Calculated properties

| Compound | Functional | Result |
|---|---|---|
| Ge-site Ga impurity in the amorphous overlayer of Ti0.50(Si,Ge)0.50/Si0.5Ge0.5 contact sample #4 (site #3, neighbors Ti ×4, Ge ×2, Si ×1) | HSE06 (our DFT code, unrelaxed) | segregation energy E_seg from the bulk -0.538 eV; change in n-type Schottky barrier height 0.0462 eV |
| sample 1 of the contact of amorphous Ni0.50Si0.50 on silicon with Si replaced by Al at plane 2, site 1 (4 Si neighbours) | PET-MAD (a learned potential, unrelaxed) | segregation energy E_seg from the bulk -0.15 eV |
| As_Si point defect with 1 Ti, 2 Ge and 2 Si neighbours in amorphous Ti0.50(Si,Ge)0.50 at its contact with the Si0.5Ge0.5 substrate (site 2 of sample 15) | PET-MAD (a learned potential, unrelaxed) | segregation energy E_seg from the bulk -0.262 eV |
| silicon contacted by amorphous Ti0.50Si0.50 (wide sample 9) with In in place of Si at site 8 of plane 4 (4 neighboring Si atoms) | r2SCAN (VASP, relaxed, force limit: 0.01, spin orbit: False) | segregation energy E_seg from the bulk -0.659 eV; change in n-type Schottky barrier height 0.327 eV; ΔV (doped − undoped) 8.56 Å3 |
| a-Ti0.50(Si,Ge)0.50/Si0.5Ge0.5 interface with Se replacing Ge at site 1 of the amorphous film (3 Ti and 3 Ge neighbours, sample 2) | r2SCAN (VASP, relaxed) | segregation energy E_seg from the bulk -2.49 eV; change in n-type Schottky barrier height 0.0331 eV; ΔV (doped − undoped) 1.04 Å3 |
| sample 2 of the contact of amorphous Ti0.50Ge0.50 on germanium with Ge replaced by As at plane 3, site 1 (4 Ge neighbours) | r2SCAN (our DFT code, on VASP's structure) | segregation energy E_seg from the bulk -0.472 eV; change in n-type Schottky barrier height -0.374 eV |
| Se for Si in plane 1 (site 8, with 4 Ti and 2 Si as neighbours) at a contact of amorphous Ti0.50Si0.50 on Si, wide sample 4 | PET-MAD (a learned potential, unrelaxed) | segregation energy E_seg from the bulk -1.66 eV |
| Si-site P at the junction of amorphous Ti0.50(Si,Ge)0.50 with Si0.5Ge0.5 (sample no. 11, layer 2, site no. 2, local environment: 3 Ge, 1 Si) | r2SCAN (VASP, relaxed, force limit: 0.01) | segregation energy E_seg from the bulk -0.446 eV; change in n-type Schottky barrier height -0.713 eV; ΔV (doped − undoped) -0.604 Å3 |